Simulation summary

1. nickel digermanide in Cmce, no. 64, ε_biax = -2% in the (010) plane: optB88-vdW density of states within about 0.4 eV of the Fermi level 0.360 states/eV per atom
2. NaGaS2 in I-42d: MN12-SX theoretical smallest direct gap 3.712 eV, hole mass (harmonic mean over directions) 0.672 m_e
3. Sr₃Hg₂Sn₂ in Immm, no. 71, at the lattice parameters of Sr₃Zn₂Sn₂: DFT-r2SCAN density of states within about 0.2 eV of the Fermi level 0.426 states/eV per atom
4. CdGa₂S₂Se₂ in P1, no. 1: DFT-PBEsol bulk modulus 39 GPa
5. Magnéli phase V₈O₁₅: r2SCAN+D3(BJ) net moment 0.4 μB per atom
6. SnGeSi₄C₄ in Cm, no. 8, under 6 GPa: DFT-HSE06 theoretical band gap 0.0 eV
7. YInRu₂O₇ in Imma, no. 74: DFT-r2SCAN (remark: not the ground state) density 6.725 g/cm³, mean distance to the nearest neighbour 2.030 Å, lattice constant a 7.058 Å, lattice constant b 7.199 Å, lattice constant c 10.06 Å, mean distance from the Ru site to its 6 nearest neighbours 1.987 Å
8. UIrAl in P-62m: HISS theoretical band gap 0.0 eV